Calculated properties

| Crystal | Space group | Theory | Remark | Energy of mixing ΔE_mix (reference states: Sc₂GaAlN₄ and Sc₂BAlN₄, both in space group P3m1) [meV atom⁻¹] |
|---|---|---|---|---|
| Sc6GaB2Al3N12 | P31m | DFT-PBE | doubtful: it includes the strain energy of another functional's geometry | -17.27 |